First-principles data

Within PBEsol on HSE06 geometries, the Cu(Zn)-Na(Zn) associate in ZnO (charge -1, spin 1/2, about Cs symmetry, nucleus: Zn with 4 O at 1.92 to 1.98 Å, 3.2 Å from the atom with the most spin, mean of 2 alike) (remark: the isotropic part lacks core polarization) is found to have an isotropic hyperfine coupling constant of ⁶⁷Zn of -4.92 MHz and a ⁶⁷Zn anisotropic hyperfine constant b (A∥ = a + 2b) of -0.74 MHz. Within r2SCAN on HSE06 geometries, the Fe(Ga)-Zn(Ga) associate in beta-Ga2O3 (charge +2, spin 3, on the Ga site with 4 O at a mean 1.84 Å and the Ga site with 6 O at a mean 2.00 Å, about C1 symmetry, nucleus: Zn with 4 O at 1.89 to 2.00 Å, part of the defect, 3.3 Å from the atom with the most spin) (remark: the ground state is unsure; the isotropic part lacks core polarization) is found to have an isotropic hyperfine coupling constant of ⁶⁷Zn of -1.86 MHz and a ⁶⁷Zn anisotropic hyperfine constant b (A∥ = a + 2b) of 0.48 MHz.